DFT results

r2SCAN gives SrFe2O4 [Pca2_1, No. 29] a largest atomic moment of 3.50 μB, a magnetisation of 0.00 T and a lead of parallel spins over the best other order of -435 meV per magnetic atom.

HSEsol predicts that HgZnSi2As4 [P222_1, No. 17] has a theoretical band gap of 1.37 eV.

r2SCANh predicts that Ag6Sn9GeP12 [I-4, No. 82] has a magnetic moment of 0.00 μB/atom.

PBEsol predicts that YScTe6 [Amm2] has a shear modulus of 22 GPa and a Young's modulus of 55 GPa.

Experiment gives BiFeO3 (perovskite, R3c) a density of 8.331 g/cm³ (from unit-cell volume). r2SCAN+U predicts that bismuth ferrite [Pna2_1, No. 33] has a density of 7.66 g/cm³ and an energy above competing phases of 8 meV/atom.

r2SCAN gives a LiCaCuSiS4(0 1 0) slab [Pc, No. 7] a surface energy of 0.27 J/m2.

LDA gives NiIr2O6 [P4_2/mnm, No. 136] a density of 10.15 g/cm³, an energy above competing phases of -21 meV/atom and a states at Fermi level of 0.57 per eV per atom.

r2SCAN predicts that ZrNbN [P4/nmm, No. 129] has a formation energy of -1.26 eV/atom.

r2SCAN predicts that Ag2AlO2 [P-3m1, No. 164] has a density of 7.44 g/cm³, an energy above competing phases of 33 meV/atom, a cohesive energy of 4.72 eV/atom and a states at Fermi level of 0.09 per eV per atom.

r2SCAN gives BeS [P63mc] a lattice thermal conductivity in its best direction at 300 K by the Boltzmann equation in r2SCAN of 116.90 W/(m K).

HSE06 predicts that InGe2SbTe6 [R3, No. 146] has a theoretical band gap of 0.98 eV.

r2SCAN+U gives CaCrP2O7 [P-1] a theoretical band gap of 2.64 eV.